First-principles data

PBEsol on rescaled r2SCAN geometries predicts that interstitial O paired with Mn substituting for Ru in Ru (P6₃/mmc, no. 194) (96-atom host supercell) (remark: not checked against measurements; the functionals find different magnetic states; only an order of magnitude, with no vibrational entropy) has a log10 of the equilibrium pairing constant (the pairs' concentration over the product of the lone atoms', all per host atom, in dilute solution at 100 °C) of 14.6 and a log10 of the equilibrium pairing constant (the pairs' concentration over the product of the lone atoms', all per host atom, in dilute solution at 400 °C) of 8.1.